With v2-sregTM, we obtain for Mn2FeAl3 (P4/mmm) (+4.5% shear strain between [001] and [110]) a magnetization M of 0.71 Bohr magnetons per atom.

With GGA-PBEsol, we obtain for ZrVGa (I4/mmm) (on the lattice of ZrVSn) a computed E_gap of 0.00 eV.